| formula | symmetry | method | change in cohesive energy on going from DFT to diffusion QMC [eV/atom] |
|---|---|---|---|
| zinc blende AlP | F-43m, #216 | diffusion Monte Carlo on cohesion (with LDA's fixed nodes, against r2SCAN) | -0.03 |